Simulation summary

crystal & symmetry & case & functional & surface energy [J/m2] \\
\hline
ordered InP$_{0.4}$As$_{0.6}$ & C2 & (100)-oriented surface, t$_{film}$ = 19.0 Å & DFT (r2SCAN) & 0.93 \\